- amorphous oxide with a metal composition of In:Ga:Zn = 3:1:2, hydroxyl's O at interstitial H (charge -1; with two electrons trapped on metals): r²SCAN ΔSCF (remark: a learned potential made the glass; most sites may ionize in a larger cell; some sites aren't minima in HSE06; some sites include a lasting rearrangement of the glass; most sites are probably less stable than at charge +1) 1σ spread of the O 1s core-level binding-energy shift over 20 sites 0.50 eV